Calculated properties

transition-state theory on HSE06-D3(BJ)//r2SCAN+rVV10 with a ωB97M-V cluster correction predicts that the etch step (*Si)Si(OH)3 + H2O(g) + H2O(g) → *SiH + H2O(g) + Si(OH)4(g) (H2O breaking the last Si-Si back bond, with a second H2O as the proton's relay; once the site has reacted with 2 H2O) on (100)-oriented Si₀.₅Ge₀.₅ with a 2×1 surface whose dimer atoms each carry one H (at the Si that starts bonded to O at 1.63, O at 1.64, O at 1.65 and Si at 2.36 Å, whose 2.36 Å bond breaks, 1.22 nm² cell) (remark: r2SCAN+rVV10 missed its lab check on barriers; one random arrangement of the alloy) has a log10 of the rate constant of crossing the barrier in s⁻¹ (from the adsorbed state, 25 °C) of -3.8, a log10 of the rate constant of crossing the barrier in s⁻¹ (from the adsorbed state, 250 °C) of 3.1 and a log10 of the rate constant of crossing the barrier in s⁻¹ (from the adsorbed state, 600 °C) of 6.7.
transition-state theory on RPBE//r2SCAN+rVV10 gives the etch step (*N)2(*NH)SiH + HF(g) + H2O(g) → (*N)2(*NH)SiF + H2(g) + H2O(g) (HF replacing H, with H2O as the proton's relay) on β-Si3N4(0001) with 6.0 Si-H and 6.0 NH per nm² (1.50 nm² cell) (remark: r2SCAN+rVV10 missed its lab check on barriers) a log10 of the rate constant of crossing the barrier in s⁻¹ (from the adsorbed state, 25 °C) of -16.7.
transition-state theory on r2SCAN+rVV10 predicts that the reaction O-H* + HfCp(NMe2)3 → O-Hf(NMe2)3* + CpH (first ligand exchange) on SiO₂(101) surface (α-cristobalite) bearing 4.9 OH/nm² as single silanols (1.63 nm² cell) (remark: this method missed its lab check on barriers; a higher saddle may lie on the way) has a log10 of the rate constant of crossing the barrier in s⁻¹ (from the adsorbed state, 100 °C) of 3.2, a log10 of the rate constant of crossing the barrier in s⁻¹ (from the adsorbed state, 200 °C) of 5.3, a log10 of the rate constant of crossing the barrier in s⁻¹ (from the adsorbed state, 300 °C) of 6.6 and a log10 of the rate constant of crossing the barrier in s⁻¹ (from the adsorbed state, 400 °C) of 7.6.
transition-state theory on RPBE//r2SCAN+rVV10 gives the reaction O-H* + O-Si(OEt)3* → (O)2Si(OEt)2* + EtOH (later ligand exchange; following O-H* + Si(OEt)4 → O-Si(OEt)3* + EtOH; the grafted Si is bonded to one O of the surface) on α-Al₂O₃(0001), hydroxylated, 15.3 bridging OH groups/nm² (1.37 nm² cell) (remark: r2SCAN+rVV10 missed its lab check on barriers) a log10 of the rate constant of crossing the barrier in s⁻¹ (100 °C) of -5.5, a log10 of the rate constant of crossing the barrier in s⁻¹ (200 °C) of -1.8, a log10 of the rate constant of crossing the barrier in s⁻¹ (300 °C) of 0.6 and a log10 of the rate constant of crossing the barrier in s⁻¹ (400 °C) of 2.4.
transition-state theory on rev-vdW-DF2//r2SCAN+rVV10 gives the etch step (*Si)SiI3 → *SiI + SiI2(g) (SiI2 leaving) on Si(111), with one H on each top Si atom (1.15 nm² cell) (remark: r2SCAN+rVV10 missed its lab check on barriers) a log10 of the rate constant of crossing the barrier in s⁻¹ (25 °C) of -8.2, a log10 of the rate constant of crossing the barrier in s⁻¹ (250 °C) of 0.9 and a log10 of the rate constant of crossing the barrier in s⁻¹ (600 °C) of 5.7.
transition-state theory on RPBE//r2SCAN+rVV10 gives the reaction SiMe3* → SiMe2* + Me* (further dissociation; following SiMe3(NMe2) → SiMe3* + NMe2*; the grafted Si is bonded to one Ir of the surface) on bare Ir(111) (1.02 nm² cell) (remark: not checked against measurements) a log10 of the rate constant of crossing the barrier in s⁻¹ (from the start of the path, 100 °C) of 3.7, a log10 of the rate constant of crossing the barrier in s⁻¹ (from the start of the path, 200 °C) of 5.5, a log10 of the rate constant of crossing the barrier in s⁻¹ (from the start of the path, 300 °C) of 6.6 and a log10 of the rate constant of crossing the barrier in s⁻¹ (from the start of the path, 400 °C) of 7.5.
transition-state theory on r2SCAN+rVV10 predicts that the reaction ZrCl4 → ZrCl3* + Cl* (dissociative adsorption) on bare TiN film surface, (100) orientation (1.16 nm² cell) (remark: this method missed its lab check on barriers) has a log10 of the rate constant of crossing the barrier in s⁻¹ (from the adsorbed state, 100 °C) of -6.9, a log10 of the rate constant of crossing the barrier in s⁻¹ (from the adsorbed state, 200 °C) of -2.6, a log10 of the rate constant of crossing the barrier in s⁻¹ (from the adsorbed state, 300 °C) of 0.2 and a log10 of the rate constant of crossing the barrier in s⁻¹ (from the adsorbed state, 400 °C) of 2.1.
transition-state theory on HSE06-D3(BJ)//r2SCAN+rVV10 predicts that the ligand transfer F* + AlCl2(CH3) → Cl* + AlFCl(CH3), which hands Cl to a top Hf atom (originally bonded to 5 F and 1 O) on amorphous HfO₂ with 6.7 F/nm² (1.19 nm² cell) (remark: r2SCAN+rVV10 missed its lab check on barriers; a higher saddle may lie on the way; one patch of a glass that a learned potential made; the products lie above the transition state; the surface is metastable, as it has a lower form) has a log10 of the rate constant of crossing the barrier in s⁻¹ (from the adsorbed state, 150 °C) of 4.7, a log10 of the rate constant of crossing the barrier in s⁻¹ (from the adsorbed state, 250 °C) of 6.2 and a log10 of the rate constant of crossing the barrier in s⁻¹ (from the adsorbed state, 350 °C) of 7.2.
transition-state theory on r2SCAN+rVV10 predicts that the etch step *AlCl + *Cl → AlCl2(g) (the Al is an adatom, and takes Cl from the terrace) on RuAl(110) with 1.0 Cl per nm² on the terrace (1.00 nm² cell) (remark: not checked against measurements; a higher saddle may lie on the way; r2SCAN+rVV10's magnetism here may be an artefact; the products lie above the transition state) has a log10 of the rate constant of crossing the barrier in s⁻¹ (25 °C) of 4.2, a log10 of the rate constant of crossing the barrier in s⁻¹ (250 °C) of 7.7 and a log10 of the rate constant of crossing the barrier in s⁻¹ (600 °C) of 9.6.
transition-state theory on HSE06-D3(BJ)//r2SCAN+rVV10 predicts that the reaction PH2* → PH* + H* (decomposition of an adsorbed fragment; the group's H moves to a surface C atom that is two bonds from its site) at two neighbouring top atoms (C-PH2 and bare C) on 4H-SiC(0001̄) with all other sites capped by H (0.98 nm² cell) (remark: r2SCAN+rVV10 missed its lab check on barriers) has a log10 of the rate constant of crossing the barrier in s⁻¹ (1100 °C) of 11.2, a log10 of the rate constant of crossing the barrier in s⁻¹ (1350 °C) of 11.4 and a log10 of the rate constant of crossing the barrier in s⁻¹ (1600 °C) of 11.6.
transition-state theory on HSE06-D3(BJ)//r2SCAN+rVV10 gives the reaction H* + H* → H2(g) (recombinative desorption) at the two atoms of one dimer (Si-H and Si-H) on otherwise clean (2×1)-Si(001) with a lone Ga atom right below the active site (2.36 nm² cell) (remark: r2SCAN+rVV10 missed its lab check on barriers) a log10 of the rate constant of crossing the barrier in s⁻¹ (400 °C) of -4.8, a log10 of the rate constant of crossing the barrier in s⁻¹ (600 °C) of -0.6, a log10 of the rate constant of crossing the barrier in s⁻¹ (800 °C) of 2.0 and a log10 of the rate constant of crossing the barrier in s⁻¹ (1000 °C) of 3.8.
transition-state theory on r2SCAN+rVV10 gives the reaction OH* → O* + H* (ligand's decomposition on a metal; following H2O → OH* + H) on pristine Rh(111) surface (0.99 nm² cell) (remark: r2SCAN+rVV10's magnetism here may be an artefact) a log10 of the rate constant of crossing the barrier in s⁻¹ (100 °C) of 0.2, a log10 of the rate constant of crossing the barrier in s⁻¹ (200 °C) of 3.0, a log10 of the rate constant of crossing the barrier in s⁻¹ (300 °C) of 4.8 and a log10 of the rate constant of crossing the barrier in s⁻¹ (400 °C) of 6.1.
transition-state theory on r2SCAN+rVV10 predicts that the reaction H* + H* → H2(g) (recombinative desorption) at two neighbouring top atoms (Sc-H and Ga-H) on GaN(0001):H (H on three top atoms in four, 1.05 nm² cell) (remark: this method missed its lab check on barriers) has a log10 of the rate constant of crossing the barrier in s⁻¹ (700 °C) of 7.7, a log10 of the rate constant of crossing the barrier in s⁻¹ (900 °C) of 8.6 and a log10 of the rate constant of crossing the barrier in s⁻¹ (1100 °C) of 9.2.
transition-state theory on HSE06-D3(BJ)//r2SCAN+rVV10 gives the reaction C2H5* + H* → C2H6(g) (recombinative desorption) at two bonded surface atoms (Al-C2H5 and N-H) on otherwise bare AlN(101̄0) (1.23 nm² cell) (remark: r2SCAN+rVV10 missed its lab check on barriers) a log10 of the rate constant of crossing the barrier in s⁻¹ (1100 °C) of 6.7, a log10 of the rate constant of crossing the barrier in s⁻¹ (1350 °C) of 7.7 and a log10 of the rate constant of crossing the barrier in s⁻¹ (1600 °C) of 8.5.
transition-state theory on r2SCAN+rVV10 gives the reaction NH3(g) → NH2* + H* (dissociative adsorption; NH2 goes to the Al atom and H to the N atom) at two bonded surface atoms (bare Al and bare N) on clean GaN(10-10) (1.32 nm² cell) (remark: this method missed its lab check on barriers) a log10 of the rate constant of crossing the barrier in s⁻¹ (from the adsorbed state, 700 °C) of 9.7, a log10 of the rate constant of crossing the barrier in s⁻¹ (from the adsorbed state, 900 °C) of 10.4 and a log10 of the rate constant of crossing the barrier in s⁻¹ (from the adsorbed state, 1100 °C) of 10.8.
transition-state theory on rev-vdW-DF2//r2SCAN+rVV10 gives the reaction RuCp2 → Ru(C5H5)* + C5H5* (dissociative adsorption) on pristine Al(111) surface (1.10 nm² cell) (remark: r2SCAN+rVV10 missed its lab check on barriers; a higher saddle may lie on the way) a log10 of the rate constant of crossing the barrier in s⁻¹ (from the adsorbed state, 100 °C) of -0.9, a log10 of the rate constant of crossing the barrier in s⁻¹ (from the adsorbed state, 200 °C) of 2.1, a log10 of the rate constant of crossing the barrier in s⁻¹ (from the adsorbed state, 300 °C) of 4.1 and a log10 of the rate constant of crossing the barrier in s⁻¹ (from the adsorbed state, 400 °C) of 5.4.
transition-state theory on RPBE//r2SCAN+rVV10 predicts that the reaction Sb (second layer) + Si (top layer) → Sb (top layer) + Si (second layer) (direct exchange between the top two layers; the two bonded atoms swap places directly, with no adatom or vacancy to help) on clean Si(001)-(2×1) under +1.5% biaxial strain (2.44 nm² cell) (remark: not checked against measurements; a bare dimer is flat rather than buckled in some state; its electronic state is in doubt; on this stretched face a flat dimer may be lower) has a log10 of the rate constant of crossing the barrier in s⁻¹ (400 °C) of 6.7, a log10 of the rate constant of crossing the barrier in s⁻¹ (600 °C) of 8.2, a log10 of the rate constant of crossing the barrier in s⁻¹ (800 °C) of 9.2 and a log10 of the rate constant of crossing the barrier in s⁻¹ (1000 °C) of 9.8.
transition-state theory on rev-vdW-DF2//r2SCAN+rVV10 gives the reaction SiH2Cl* → SiH* + HCl(g) (elimination from an adsorbed fragment; the group's Cl leaves with one of its own H atoms) at the two atoms of one dimer (Ge-SiH2Cl and Ge-H) on otherwise H-terminated Ge(001)-(2×1) (2.56 nm² cell) (remark: not checked against measurements) a log10 of the rate constant of crossing the barrier in s⁻¹ (from the start of the path, 300 °C) of -8.7, a log10 of the rate constant of crossing the barrier in s⁻¹ (from the start of the path, 400 °C) of -5.4 and a log10 of the rate constant of crossing the barrier in s⁻¹ (from the start of the path, 500 °C) of -2.9.
transition-state theory on r2SCAN+rVV10 predicts that the reaction Si (adatom) + In (top layer) → Si (top layer) + In (adatom) (an adatom's exchange into the top layer) on clean InAs(110) (1.57 nm² cell) (remark: not checked against measurements) has a log10 of the rate constant of crossing the barrier in s⁻¹ (400 °C) of 9.0, a log10 of the rate constant of crossing the barrier in s⁻¹ (550 °C) of 9.6 and a log10 of the rate constant of crossing the barrier in s⁻¹ (700 °C) of 10.1.
transition-state theory on rev-vdW-DF2//r2SCAN+rVV10 gives the reaction O-Hf(C5H5)(NMe2)2* + H2O → O-Hf(C5H5)(NMe2)(OH)* + HNMe2 (co-reactant's ligand exchange; following O-H* + HfCp(NMe2)3 → O-Hf(C5H5)(NMe2)2* + HNMe2; the grafted Hf is bonded to one O of the surface) on amorphous Ta₂O₅ surface bearing 4.7 OH groups per nm² (1.27 nm² cell) (remark: r2SCAN+rVV10 missed its lab check on barriers; a higher saddle may lie on the way; a lower path may exist; one patch of a glass that a learned potential made; the barrier may be largely the molecule's release from another site; the products lie above the transition state) a log10 of the rate constant of crossing the barrier in s⁻¹ (from the adsorbed state, 300 °C) of 8.4 and a log10 of the rate constant of crossing the barrier in s⁻¹ (from the adsorbed state, 400 °C) of 8.9.
transition-state theory on rev-vdW-DF2//r2SCAN+rVV10 gives the reaction Ru(dmbd)(CO)3 → C9H9O3Ru* + H* (dissociative adsorption; dmbd = 2,3-dimethylbutadiene) on pristine Ru(0001) surface (1.01 nm² cell) (remark: r2SCAN+rVV10 missed its lab check on barriers; a lower path may exist) a log10 of the rate constant of crossing the barrier in s⁻¹ (from the adsorbed state, 100 °C) of -2.3, a log10 of the rate constant of crossing the barrier in s⁻¹ (from the adsorbed state, 200 °C) of 0.9, a log10 of the rate constant of crossing the barrier in s⁻¹ (from the adsorbed state, 300 °C) of 3.0 and a log10 of the rate constant of crossing the barrier in s⁻¹ (from the adsorbed state, 400 °C) of 4.6.
transition-state theory on RPBE//r2SCAN+rVV10 gives the reaction Be (adatom) + Ga (top layer) → Be (top layer) + Ga (adatom) (an adatom's exchange into the top layer) on clean GaSb (110) facet (1.58 nm² cell) (remark: not checked against measurements) a log10 of the rate constant of crossing the barrier in s⁻¹ (400 °C) of 11.9, a log10 of the rate constant of crossing the barrier in s⁻¹ (550 °C) of 12.0 and a log10 of the rate constant of crossing the barrier in s⁻¹ (700 °C) of 12.1.